## clean W(110), reaction Hf(NMe2)4 → C8H23HfN4* + H* (by C-H scission; Hf(NMe2)4 = tetrakis(dimethylamido)hafnium) at a full inhibitor layer of CF3COOH (bound by CF3COOH → C2OF3* + O* + ½ H2; 3.4 per nm²), less one molecule per cell,, cell footprint 1.48 nm², gas pressure set to 10 Pa
transition-state theory on optB88-vdW//r2SCAN+rVV10 results
remark: not checked against measurements; the adsorbed precursor is ionized, so this holds only at about one per cell; with estimated vibrations
Arrhenius activation energy of the reaction from the adsorbed state (250 °C): 0.06 eV
log10 of the rate constant of the reaction from the adsorbed state in s⁻¹ (250 °C): 7.9

## (101) face of α-cristobalite (SiO2) bearing 4.9 chlorine atoms per square nanometer, reaction Cl* + SiMe3(NMe2) → NMe2* + SiMe3Cl (SiMe3(NMe2) = (dimethylamino)trimethylsilane), cell footprint 1.63 nm², gas pressure set to 10 Pa
transition-state theory on optB88-vdW//r2SCAN+rVV10 results
remark: r2SCAN+rVV10 missed its lab check on sticking probabilities
Arrhenius activation energy of the reaction from the adsorbed state (250 °C): 1.68 eV
log10 of the rate constant of the reaction from the adsorbed state in s⁻¹ (250 °C): -7.0
log10 of the reverse rate constant in s⁻¹ (250 °C): -7.9
log10 of the reaction probability per collision (250 °C): -19.0

## adsorbate-free Ge(100) with p(2×2) dimer buckling, reaction GeCl4 → GeCl3* + Cl*, cell footprint 1.28 nm², gas pressure set to 10 Pa
transition-state theory on HSE06-D3(BJ)//r2SCAN+rVV10 results
remark: r2SCAN+rVV10 missed its lab check on sticking probabilities; a lower path may exist
Arrhenius activation energy of the reaction from the adsorbed state (250 °C): 0.26 eV
log10 of the rate constant of the reaction from the adsorbed state in s⁻¹ (250 °C): 9.7
log10 of the reverse rate constant in s⁻¹ (250 °C): -9.8
log10 of the reaction probability per collision (250 °C): -0.8

## bare Ru(0001), reaction Hf(NMe2)4 → C8H23HfN4* + H* (by C-H scission; Hf(NMe2)4 = tetrakis(dimethylamido)hafnium) at a full inhibitor layer of methanethiol (bound by MeSH → CH3S* + ½ H2; 6.3 per nm²), less one molecule per cell,, 1.57 nm² cell, gas at 10 Pa
transition-state theory on optB88-vdW//r2SCAN+rVV10 results
remark: not checked against measurements; the inhibitors move aside, over an unknown barrier; with estimated vibrations
Arrhenius activation energy of the reaction from the adsorbed state (250 °C): 0.63 eV
log10 of the rate constant of the reaction from the adsorbed state in s⁻¹ (250 °C): 7.0
log10 of the reverse rate constant in s⁻¹ (250 °C): 9.5
log10 of the reaction probability per collision (250 °C): -10.5

## amorphous Si3N4 with surface densities of 4.3 NH2 and 4.3 NH per nm², reaction N-H* + MoO2Cl2 → N-MoO2Cl* + HCl at a full inhibitor layer of butylamine (bound by BuNH2 → C4H11N*; 1.7 per nm²), less one molecule per cell,, cell footprint 1.16 nm², gas pressure set to 10 Pa
transition-state theory on HSE06-D3(BJ)//r2SCAN+rVV10 results
remark: not checked against measurements; from a constrained structure, not a true saddle; its edge-sharing tetrahedra may be unusually reactive; one patch of a glass that a learned potential made; the products lie above the transition state; the slab has a lower form; with estimated vibrations
Arrhenius activation energy of the reaction from the adsorbed state (400 °C): 0.53 eV
log10 of the rate constant of the reaction from the adsorbed state in s⁻¹ (400 °C): 9.2
log10 of the reaction probability per collision (400 °C): 0.0

## amorphous Al2O3 with 7.2 OH per nm², reaction O-H* + Ru(PhEt)(Et-chd) → O-Ru(PhEt)(Et-chd·H)* (Ru(PhEt)(Et-chd) = (1-ethyl-1,4-cyclohexadiene)(ethylbenzene)ruthenium), 1.11 nm² cell, gas at 10 Pa
transition-state theory on rev-vdW-DF2//r2SCAN+rVV10 results
remark: this method missed its lab check on sticking probabilities; a lower path may exist; crowded by its periodic images; one patch of a glass that a learned potential made; the slab has a lower form
Arrhenius activation energy of the reaction from the adsorbed state (250 °C): 1.51 eV
log10 of the rate constant of the reaction from the adsorbed state in s⁻¹ (250 °C): -2.3
log10 of the reverse rate constant in s⁻¹ (250 °C): 8.2
log10 of the forward rate per site in s⁻¹, ignoring the reverse reaction (250 °C): -7.7

## amorphous Ta2O5 with 4.7 OH per nm², reaction O-H* + HfCl4 → O-HfCl3* + HCl at a full inhibitor layer of butanethiol (bound by BuSH + OH* → C4H9S* + H2O; 3.1 per nm²), less one molecule per cell,, 1.27 nm² cell, gas at 10 Pa
transition-state theory on r2SCAN+rVV10 results
remark: not checked against measurements; an unconfirmed saddle; one patch of a glass that a learned potential made; the slab has a lower form; with estimated vibrations
Arrhenius activation energy of the reaction from the adsorbed state (250 °C): 0.78 eV
log10 of the prefactor of the reaction from the adsorbed state in s⁻¹ (250 °C): 13.1
log10 of the rate constant of the reaction from the adsorbed state in s⁻¹ (250 °C): 5.6
log10 of the reverse rate constant in s⁻¹ (250 °C): 12.6
log10 of the reaction probability per collision (250 °C): 0.0

## non-crystalline HfO2 with 6.7 surface OH groups per square nanometer, reaction OH* + EtOH → OEt* + H2O (EtOH = ethanol), cell footprint 1.19 nm², gas pressure set to 10 Pa
transition-state theory on optB88-vdW//r2SCAN+rVV10 results
remark: r2SCAN+rVV10 missed its lab check on sticking probabilities; one patch of a glass that a learned potential made
Arrhenius activation energy of the reaction from the adsorbed state (250 °C): 0.47 eV
log10 of the rate constant of the reaction from the adsorbed state in s⁻¹ (250 °C): 8.4
log10 of the reverse rate constant in s⁻¹ (250 °C): 9.8
log10 of the reaction probability per collision (250 °C): -0.2

## clean Cu(111), reaction SiH2I2 → SiH2I* + I* at a full inhibitor layer of aniline (bound by aniline → C6H6N* + ½ H2; 5.4 per nm²), cell footprint 1.48 nm², gas pressure set to 10 Pa
transition-state theory on optB88-vdW//r2SCAN+rVV10 results
remark: not checked against measurements; from a constrained structure, not a true saddle; with estimated vibrations
Arrhenius activation energy of the reaction from the adsorbed state (400 °C): 3.46 eV
log10 of the rate constant of the reaction from the adsorbed state in s⁻¹ (400 °C): -11.7
log10 of the reaction probability per collision (400 °C): -26.4

## bare Mo(110), reaction [C4H10O3P]* + Mo(CO)6 → [C4H10O3P]Mo(CO)5* + CO at a full inhibitor layer of butylphosphonic acid (bound by BuPO3H2 → PC4H10O3* + ½ H2; 5.9 per nm²), less one molecule per cell,, 1.54 nm² cell, gas at 10 Pa
transition-state theory on rev-vdW-DF2//r2SCAN+rVV10 results
remark: not checked against measurements; from a constrained structure, not a true saddle; the reference layer relaxed to a lower form; with estimated vibrations
Arrhenius activation energy of the reaction from the adsorbed state (250 °C): 5.88 eV
log10 of the rate constant of the reaction from the adsorbed state in s⁻¹ (250 °C): -47.7
log10 of the reaction probability per collision (250 °C): -61.9

## clean TiN(100) surface, reaction RuCp2 → C10H9Ru* + H* (by C-H scission, with the H going to the surface's N; RuCp2 = bis(cyclopentadienyl)ruthenium) at a full inhibitor layer of butanal (bound by butanal → C4H7O* + ½ H2; 5.6 per nm²), cell footprint 1.78 nm², gas pressure set to 10 Pa
transition-state theory on rev-vdW-DF2//r2SCAN+rVV10 results
remark: not checked against measurements; a spectator ligand has slipped on or left its metal; an unconfirmed saddle; its electronic state is in doubt; the inhibitors move aside, over an unknown barrier; with estimated vibrations
Arrhenius activation energy of the reaction from the adsorbed state (250 °C): 3.46 eV
log10 of the rate constant of the reaction from the adsorbed state in s⁻¹ (250 °C): -20.6
log10 of the forward rate per site in s⁻¹, ignoring the reverse reaction (250 °C): -29.0